Calculated properties

hydroxylated m-ZrO2(-111) slab with 4.5 bridge-bonded OH per nm² of surface, Ta atom (in Cl4Ta; bonded to 4 Cl, and to 2 O of the surface) of the adsorbed product of the step O-H* + TaCl5 → O-TaCl4* + HCl, adsorbed at an areal density of 0.75/nm² | r2SCAN+rVV10 (remark: the product may have lower forms) | d_min(Ta–Cl) 2.33 angstrom | longest Ta-Cl bond distance 2.63 angstrom | d_min(Ta_ads–O_surf) 1.80 angstrom | maximum bond length r_max(Ta–O_surf) 2.00 angstrom | height above the topmost non-hydrogen atom of the adsorbate-free surface 1.1 angstrom